Calculated properties

* Ni₆Zn₂Ge, (101̄0) thin film, about 12 Å thick (on the ordered crystal's own axes): AM05 density of states within about 0.2 eV of the Fermi level 0.861 states/eV per atom
* trigonal HfPd₂P₂ (#164), (112̄0) face, 5.8 Å film: LDA density of states within about 0.2 eV of the Fermi level 0.499 states/eV per atom